Computed values

Fr3Cs3H2F4 (space group C2/m) by HISS (remark: doubtful: it includes the strain energy of another functional's geometry) -> energy of mixing from Fr3HF2 and Cs3HF2 in the P-3m1 structure 1.466 meV/atom